Calculated properties

HSE06 hybrid DFT run on monoclinic Ba1 Cu1 P3 Si2 in No. 11 finished: electronic permittivity = 8.80, refractive index = 2.97, birefringence = 0.541, reflectance below the gap = 0.246, electronic polarisability = 26.4 Å³ per formula unit
r2SCAN+U and HSE06 run on orthorhombic Ga1 Mn1 O5 Sr2 in No. 46 finished: strongest infrared line = 554 cm-1, strongest infrared line's intensity = 1188 km/mol, total infrared intensity = 7467 km/mol, highest polar longitudinal frequency = 735 cm-1
r2SCAN meta-GGA run on A15 Nb3Rh finished: superconducting temperature at other mu star (0.10) = 1.1 K, superconducting temperature at other mu star (0.16) = 0.20 K
r2SCAN+U run on rhombohedral Fe1 Mg2 O6 Pt1 in No. 146 finished: nearest neighbours (Fe–O) = 1.97 Å, nearest neighbours (Pt–O) = 1.99 Å, nearest neighbours (Mg–O) = 2.01 Å
r2SCAN meta-GGA run on monoclinic Ag3 Ca2 O6 Ta1 in No. 12, 600 K finished: median speed (heat carriers along the worst direction) = 1.7 km/s, median lifetime (heat carriers along the worst direction) = 2.5 ps
r2SCAN meta-GGA run on 10H-zinc sulphide finished: rms displacement along one axis at 298 K (Zn) = 0.103 Å, rms displacement along one axis at 298 K (S) = 0.090 Å
r2SCAN + SOC run on ZnIn2TeSe3 in P1, holes finished: Seebeck coefficient at 900 K (doping 1e+18 per cm³) = 627 μV/K, Seebeck coefficient at 900 K (doping 1e+19 per cm³) = 432 μV/K, Seebeck coefficient at 900 K (doping 1e+20 per cm³) = 248 μV/K, Seebeck coefficient at 900 K (doping 1e+21 per cm³) = 112 μV/K
r2SCAN + SOC run on rhombohedral F3 Mo1 Na3 O3 in No. 146, p-type transport (remark: The holes are so heavy that they may hop rather than move in bands, which the calculation assumes) finished: Seebeck coefficient at 300 K (doping 1e+18 per cm³) = 819 μV/K, Seebeck coefficient at 300 K (doping 1e+19 per cm³) = 620 μV/K, Seebeck coefficient at 300 K (doping 1e+20 per cm³) = 422 μV/K, Seebeck coefficient at 300 K (doping 1e+21 per cm³) = 221 μV/K